Calculated properties

formula & space group & theory & remark & result \\
\hline
Fe3PtNi4 & Pmmm & PET-OMat-S (machine-learned potential) & - & G$_{Hill}$ 81.63 GPa; isotropic Young's modulus in the Voigt–Reuss–Hill (VRH) scheme 211.7 GPa; Poisson's ratio ν$_{H}$ in the Hill approximation 0.297; longitudinal wave velocity of the polycrystalline aggregate 5.206 km s⁻¹; shear sound speed (polycrystalline) 2.798 km s⁻¹; θ$_{D}$^el 407.5 K \\
GeAs$_{4}$S$_{7}$ & P$\bar{3}$m1 & rev-vdW-DF2 & - & G$_{Hill}$ 29.69 GPa; isotropic Young's modulus in the Voigt–Reuss–Hill (VRH) scheme 72.59 GPa; C11 123.2 GPa; C12 33.14 GPa; C13 20.77 GPa \\
Ir$_{2}$Cu$_{2}$Al$_{3}$ & I4mm & PET-OMat-S (machine-learned potential) & - & G$_{Hill}$ 62.64 GPa; isotropic Young's modulus in the Voigt–Reuss–Hill (VRH) scheme 167.2 GPa; C11 197.2 GPa; C12 150.8 GPa; C13 148.3 GPa; C33 232.1 GPa \\
ZnHg5S2Te4 & P3m1 & PET-OMat-S (machine-learned potential) & - & G$_{Hill}$ 14.48 GPa; isotropic Young's modulus in the Voigt–Reuss–Hill (VRH) scheme 38.47 GPa; C11 60.55 GPa; C12 26.06 GPa; C13 23.91 GPa; C33 68.56 GPa \\
CaPbTeO6 & P312 & DFT-PBEsol & - & G$_{Hill}$ 43.72 GPa; isotropic Young's modulus in the Voigt–Reuss–Hill (VRH) scheme 113.4 GPa; C11 206.5 GPa; C12 108.1 GPa; C13 51.83 GPa \\
VPt$_{3}$ & P6$_{3}$/mmc & DFT-HSE06 & doubtful: the run may have ended in a false, metastable or unconverged electronic or spin state & G$_{Hill}$ 57.04 GPa; isotropic Young's modulus in the Voigt–Reuss–Hill (VRH) scheme 157.1 GPa; total-energy difference E − E_Pm$\bar{3}$m 127.9 meV/atom \\
Ti$_{4}$Ru$_{3}$Cu & Fmmm & PET-OMAD-S (machine-learned potential) & - & G$_{Hill}$ 74.40 GPa; isotropic Young's modulus in the Voigt–Reuss–Hill (VRH) scheme 196.8 GPa; largest normal-mode wavenumber at the simulation cell's Brillouin-zone center 296.9 1/cm; relative energy vs. Pmmm ordering 5.679 meV/atom; Poisson's ratio ν$_{H}$ in the Hill approximation 0.323; longitudinal wave velocity of the polycrystalline aggregate 5.881 km s⁻¹ \\
TlRbLa2O4 & P-6m2 & optB88-vdW & - & G$_{Hill}$ 30.70 GPa; isotropic Young's modulus in the Voigt–Reuss–Hill (VRH) scheme 80.80 GPa; C11 149.3 GPa; C12 63.22 GPa; C13 36.90 GPa \\
YZrPt2 & P4/mmm & PET-OMAD-S (machine-learned potential) & - & G$_{Hill}$ 34.60 GPa; isotropic Young's modulus in the Voigt–Reuss–Hill (VRH) scheme 95.15 GPa; C11 169.4 GPa; C12 109.3 GPa; C13 102.1 GPa; C33 174.7 GPa \\
ZrMoNi$_{2}$Si$_{4}$ & P4mm & PET-OMat-S (machine-learned potential) & - & G$_{Hill}$ 74.82 GPa; isotropic Young's modulus in the Voigt–Reuss–Hill (VRH) scheme 192.9 GPa; C11 231.2 GPa; C12 136.2 GPa; C13 121.3 GPa; C33 174.1 GPa \\
Mg$_{3}$Zn$_{2}$S$_{2}$Te$_{3}$ & Imm2 & PET-MAD-S 1.6 (machine-learned potential) & - & G$_{Hill}$ 19.29 GPa; isotropic Young's modulus in the Voigt–Reuss–Hill (VRH) scheme 50.90 GPa; Poisson's ratio ν$_{H}$ in the Hill approximation 0.319; longitudinal wave velocity of the polycrystalline aggregate 4.270 km s⁻¹; shear sound speed (polycrystalline) 2.201 km s⁻¹; θ$_{D}$^el 244.2 K \\
TiPtNiCd & I$\bar{4}$m2 & SevenNet-0 (machine-learned potential) & doubtful: it relaxed to a cell whose proportions differ from the given one's by over 8% & G$_{Hill}$ 18.82 GPa; isotropic Young's modulus in the Voigt–Reuss–Hill (VRH) scheme 54.10 GPa; C11 163.9 GPa; C12 120.3 GPa; C13 147.7 GPa; C33 169.5 GPa \\